Calculated properties

Task: estimate the PBEsol result for orthorhombic HFeSe<sub>2</sub> in Pnnm ((100) biaxial strain, ε = +4.5%).
Answer: density of states within about 0.2 eV of the Fermi level 0.411 states/eV per atom, spin polarisation near the Fermi level 22.96 % and largest spin moment on one atom 0.846 μB

Task: estimate the LAK result for MnP-type PdSn.
Answer: density of states within about 0.2 eV of the Fermi level 0.218 states/eV per atom

Q: What does r2SCAN give for rhombohedral LaAgO<sub>3</sub> in R-3c (initialized in the R3c phase) (remark: doubtful)?
A: The density of states within about 0.2 eV of the Fermi level is 0.179 states/eV per atom.

Q: What does PBE give for HfTiCo3GeSi3 in Pm (+2.25% shear strain between [010] and [001])?
A: The density of states within about 0.2 eV of the Fermi level is 0.693 states/eV per atom, the energy relative to the unstrained cell is 1.412 meV/atom and the shear stress is 1.479 GPa.

Task: estimate the PBEsol result for tetragonal TiHfCN in P4/mmm ((100) biaxial strain, ε = -0.8%).
Answer: density of states within about 0.2 eV of the Fermi level 0.296 states/eV per atom, mean Fermi velocity 6.662 10⁵ m/s, energy relative to the unstrained cell 2.757 meV/atom and mean in-plane stress, positive in tension -5.046 GPa

Q: What does PBEsol give for trigonal Co<sub>2</sub>Ni<sub>2</sub>PbGe in P3m1?
A: The density of states within about 0.2 eV of the Fermi level is 0.934 states/eV per atom.

Experimentally, Pd (Fm-3m) has a shear modulus of 50 GPa (fcc, 298 K, annealed), a Young's modulus of 124 GPa (298 K), a C11 of 227 GPa (single crystal) and a C12 of 176 GPa (cubic, single crystal).
Task: estimate the PBEsol result for Pd in Fm-3m.
Answer: density of states within about 0.2 eV of the Fermi level 2.127 states/eV per atom, mean Fermi velocity 2.997 10⁵ m/s, shear modulus (Hill average) 53.13 GPa, Young's modulus (Hill average) 146.8 GPa, elastic constant C11 246.3 GPa and elastic constant C12 185.4 GPa

Task: estimate the PBE result for hexagonal Cu<sub>2</sub>Si in P6<sub>3</sub>/mmc (under 6 GPa).
Answer: density of states within about 0.2 eV of the Fermi level 0.272 states/eV per atom

Task: estimate the LDA result for half-Heusler MgNiBi (under 2 GPa).
Answer: density of states within about 0.2 eV of the Fermi level 0.482 states/eV per atom and mean Fermi velocity 6.665 10⁵ m/s

Q: What does PBE give for orthorhombic HfPtGe<sub>2</sub> in Pmn2<sub>1</sub>?
A: The density of states within about 0.2 eV of the Fermi level is 0.387 states/eV per atom.

Task: estimate the optB88-vdW result for TaGe in F-43m.
Answer: density of states within about 0.2 eV of the Fermi level 0.823 states/eV per atom and mean Fermi velocity 3.797 10⁵ m/s

Q: What does r2SCAN give for BaNi2GeSn in I4mm (+3% uniaxial strain along [110])?
A: The density of states within about 0.2 eV of the Fermi level is 0.606 states/eV per atom.

Q: What does WC give for trigonal Cr<sub>3</sub>TaCN<sub>3</sub> in P3m1 (under uniaxial strain of +1.6% in the [0001] direction)?
A: The density of states within about 0.2 eV of the Fermi level is 0.417 states/eV per atom.

Q: What does PBEsol give for orthorhombic Mo<sub>3</sub>NbN<sub>4</sub> in Cmmm?
A: The density of states within about 0.2 eV of the Fermi level is 0.615 states/eV per atom.

Q: What does PBEsol give for a sheet of MoSnS4?
A: The density of states within about 0.2 eV of the Fermi level is 0.400 states/eV per atom.

Task: estimate the PBE result for orthorhombic ordered Zr<sub>0.5</sub>Ti<sub>0.5</sub>C in Pmmn.
Answer: density of states within about 0.2 eV of the Fermi level 0.152 states/eV per atom